First-principles data

RPBE//r2SCAN+rVV10 gives the etch step *Hf + *OH + HF(g) → *Hf-F + H2O(g) (HF turning OH into H2O) on hydroxylated m-HfO2(-111) with 2.3 terminal OH and 2.3 μ-OH per nm² (1.31 nm² supercell) (remark: not checked against measurements; a barrierless path may exist; a better way to the gas may need less; a higher saddle may lie on the way; a lower path may exist; the saddle covers only a later part of the step) a maximum energy climb along the path through desorption, from any state to a later one of 0.66 eV.
BEEF-vdW on rescaled rev-vdW-DF2 geometries predicts that inward diffusion of H at the Ir(100) surface (1.7 H atoms/nm², from its most stable site up to 2.15 Å deep to that 2.15 to 4.3 Å deep) (remark: the real surface reconstructs, unlike this one) has an overall activation barrier E_a (not ZPE-corrected) of 0.26 eV.